Formula; Symmetry; Case; Theory; Remark; Result
anatase TiO2; I4_1/amd; Mn_Ti defect, spin state with total moment 2 μB for defect charge +1 and 3 μB for defect charge 0; DFT-HSE06; "the same atoms are lower as another defect; the spin is unsure; may be a broken-symmetry spin state; from an extrapolated curve; such values missed their lab check"; "Franck–Condon shift dFC in charge state +1, from the geometry of charge state 0 1.18 eV; Huang–Rhys factor S for relaxation in charge state +1 from the geometry of charge state 0 27"
gaseous Ag(O2CH); -; name: (formato)silver; binary-encounter-Bethe (BEB) theory on G0W0 levels//ωB97X-D3(BJ); not checked against measurements; "σ_max (total electron-impact ionization) 11.3 Å²; E(σ_max) for electron-impact ionization 90 eV"
clean InN(10-10) surface; -; reaction GaH(g) → GaH* (adsorption of a growth species), A = 1.61 nm² per surface cell; HSE06-D3(BJ)//r²SCAN+rVV10; not checked against measurements; ΔE_ads (negative when energetically favorable) -3.00 eV
SiO2/Si0.75Ge0.25(001) strained to Si; -; Si dangling bond (backed by two Si and one Ge, a centre of the Pb family) with added CH3 near the interface, depth in Si0.75Ge0.25 = 0.9 Å, relative to interface 1; HISS; "one site in one model; the site was built around H, so may be tight; a lower structure may be missing; its depth differs with its charge; not checked against measurements"; "binding energy (positive if bound) relative to a free CH3 radical, charge 0 before and after 2.98 eV; Eb (positive = bound) vs. free CH3 radical, EF = E_VBM of Si0.75Ge0.25 2.98 eV; CH3 binding energy vs. the free radical, positive when bound, EF at Si0.75Ge0.25 mid-gap 2.98 eV; binding energy (positive if bound) relative to a free CH3 radical, Fermi level at the CBM of Si0.75Ge0.25 2.69 eV"
additional C atom in a-Ta50C25N25; -; averaged over supercells, no ZPE correction; RPBE on rescaled r²SCAN geometries; "not checked against measurements; one hop may have a higher saddle; exchange with the host's own atoms wasn't searched, and may be easier; for H in metallic glasses such barriers are mostly above the measured ones; a learned potential made the glass"; activation energy for carbon permeation per atom, relative to diamond 2.71 eV
amorphous gallium-zinc oxide (2:1 Ga:Zn); -; "Zn atom (bonded to 4 O; 3.37 Å from the defect) at an O vacancy holding one H (charge -1; as H on metal; the missing O was bonded to 2 Ga and 1 Zn; nearest metals Ga at 1.6 Å, Zn at 1.8 Å, Ga at 3.1 Å, Zn at 3.4 Å and Ga at 3.5 Å)"; HSE06 on r²SCAN geometries; "such values missed their lab check; a learned potential made the glass; metals trap two of the electrons"; ⁶⁷Zn quadrupolar coupling constant C_Q 30.5 MHz
monoclinic HfO2; P21/c; La on Hf's site next to W on Hf's site, charge -1, spin 1, about C1 symmetry, nucleus: W with 7 O at 1.97 to 2.21 Å, part of the defect and with the most spin; PBEsol on HSE06 geometries; -; spin density integrated over the atom's Voronoi cell 1.341 electrons
the reaction AlH(CH3)2* → AlH(CH3)* + CH3* on Al-terminated Al3Ta(110) precovered with 8.6 CH3O per nm²; -; 1.4 nm² cell; r²SCAN+rVV10//rev-vdW-DF2; "the same calculation in rev-vdW-DF2 missed its lab check on clean surfaces' barriers; the surface itself rearranges; the layer rearranges into a higher form than its reference, and a lower one may exist; an adsorbed state may be short-lived; the layer has a lower arrangement that the search missed; only an estimate, as no saddle converged"; ETS − EIS, with the adsorbed reactant as initial state 0.91 eV